r2SCAN predicts that orthorhombic Zr3AsO (Cmcm, #63) has a crystal density of 7.27 g/cm3, an energy above the lowest-energy combination of other phases of 62 meV/atom, a cohesive energy per atom of 6.27 eV/atom and a N(EF) of 0.60 per eV per atom.

HSE06 gives monoclinic CoNbO4 (C2/m, #12) a computed minimum direct band gap of 3.36 eV.

r2SCAN+U predicts that Rb2O2 (Immm) (no spin) has a crystal density of 3.81 g/cm3. Measurements on Rb2O2 (orthorhombic, Immm) find a density of 3.8 g/cm³ (298 K).

r2SCAN predicts that ScCrC2 (P63/mmc) has a surface energy of the most stable facet and termination of 1.90 J/m^2 and a work function of the most stable termination of the lowest-energy surface of 3.85 eV.